Formula; Space group; Functional; Result
NPdY3; Cmcm; r²SCAN; B0 93 GPa
Ag2Br8PbRu; P2/m; r2SCAN+rVV10; "orbital-resolved DOS at EF for Ag 4d (eV⁻¹ per Ag atom) 0.23; orbital-resolved DOS at EF for Pb 6s (eV⁻¹ per Pb atom) 0.048; orbital-resolved DOS at EF for Pb 6p (eV⁻¹ per Pb atom) 0.014; orbital-resolved DOS at EF for Ru 4d (eV⁻¹ per Ru atom) 1.37; orbital-resolved DOS at EF for Br 4p (eV⁻¹ per Br atom) 0.20"
RhSc3Zn; Cmcm; r²SCAN; "dNN(Sc–Rh) 2.80 Å; dNN(Sc–Zn) 2.81 Å"
Br6MgPa; C2/m; HSE06; theoretical band gap 3.24 eV
AgPbMn2Cl8; P-1; HSE06; theoretical band gap 0.00 eV
Ac2Ni2Se; R-3m; r2SCAN+rVV10; magnetic moment 0.07 μB/atom
C16H38N4O4; P-1; r²SCAN; r²SCAN energy gap without spin-orbit interaction 6.07 eV
NbPt4Zr; C2/m; r²SCAN; interband ε2 averaged over 800–2500 nm 16